Computed values

At the r2SCAN+rVV10 level, Cs₂K₅O₂Br₃ (I4/mmm, no. 139) shows a density of 3.23 g/cm³.

At the r2SCAN level, YbFeB₄ (Pbam, no. 55) shows a log moment slope with log volume of 3.77 and a hydrostatic bulk modulus of 190 GPa.

At the r2SCAN level, Fr₂Bi₂O₅ (P1, no. 1) shows a mean Bader charge (Fr) of 0.88 e, a mean Bader charge (Bi) of 2.11 e and a mean Bader charge (O) of -1.19 e.

According to HSE06, InTiVI₆ (C2, no. 5) has a sizes of the largest moments within atomic spheres (V) of 2.68 μB and a sizes of the largest moments within atomic spheres (Ti) of 0.96 μB.

According to HSE06, Ti₃Cu₄Si₄ (Immm, no. 71) has a sizes of the largest moments within atomic spheres (Ti) of 0.57 μB.

At the r2SCAN level, ordered Y₃Mg₁.₅Zn₀.₅ (P2₁/m, no. 11) shows a mean Bader charge (Y) of 0.77 e, a mean Bader charge (Mg) of -0.82 e and a mean Bader charge (Zn) of -2.16 e.

According to r2SCAN+rVV10, SrGa₂I₈ (C2/m, no. 12) has a theoretical least direct gap of 2.66 eV and a theoretical band gap with spin-orbit coupling of 2.36 eV.

At the r2SCAN level, Ca₂Cu₄GeP₃ (P4̄m2, no. 115) shows a unscreened plasma energy of free electrons of 3.43 eV, a least unscreened plasma energy over polarisations of 1.86 eV, a lowest plasmon of 16.25 eV, a sunlight absorbed by an opaque piece of 50 %, a daylight through a 10 nm film of 47 % and a width of hyperbolic range of 0.00 eV.

At the r2SCAN+rVV10 shifted to the HSE06 gap level, Ag₂SnCl₆ (R3̄, no. 148) shows a refractive index at long wavelengths of 1.93, an electronic permittivity of 3.71, a refractive index at 589 nm of 1.97, a birefringence at long wavelengths of 0.053, a birefringence at 589 nm of 0.060 and a Abbe number of 26.

At the r2SCAN level, RhInSn (F4̄3m, no. 216) shows an electrons per atom (filled shells, Rh 4d) of 8.5, a band centre from the Fermi level (filled shells, Rh 4d) of -2.43 eV, an electrons per atom (filled shells, In 5s) of 1.1, a band centre from the Fermi level (filled shells, In 5s) of -6.04 eV, an electrons per atom (filled shells, In 5p) of 1.9 and a band centre from the Fermi level (filled shells, In 5p) of -3.70 eV.

At the r2SCAN+rVV10 level, Pb2Br3Cl (P3m1) shows a formation energy of -1.10 eV per atom.

According to r2SCAN+rVV10, MnCrTe₄ (P2/m, no. 10) has an elastic constant (C46) of -7.8 GPa.